At the r2SCAN+U level, marokite (CaMn2O4) shows a magnetization M of 0.00 μB per atom.